baddeleyite (ZrO2), Rh atom occupying a Zr lattice site, charge +2, spin 3/2, about C1 symmetry, nucleus: Zr with 7 O at 2.03 to 2.29 Å, 3.8 Å from the atom with the most spin | PBEsol on HSE06 geometries (remark: not checked against measurements; a lower, rearranged state exists) | ⁹¹Zr quadrupole coupling constant CQ -43.6 MHz
HfZrO4 [Pc], Y on Hf's site next to a vacancy of O, polar orthorhombic phase, Hf and Zr in alternate (001) planes, charge 0, spin 1/2, on the O site with 2 Hf and 1 Zr at a mean 2.11 Å, about C1 symmetry, nucleus: Zr with 6 O at 2.03 to 2.22 Å, with the most spin | HSE06 | ⁹¹Zr quadrupole coupling constant CQ -55.5 MHz | η 0.22 | Voronoi spin population of the atom 0.274 electrons | s-orbital spin population in the atom's PAW sphere 0.027 electrons | PAW-sphere p spin population of the atom 0.006 electrons | d-orbital spin population in the atom's PAW sphere 0.105 electrons